Simulation summary

formula & case & theory & remark & polar displacement of the metals along the metal-oxygen chain axis [Å] \\
\hline
single-layer TaOBr2 with the NbOI2-type structure & geometry optimization started from a polar phase & LDA & the same calculation in r2SCAN+rVV10 missed its lab check; it has no polar well & 0.000 \\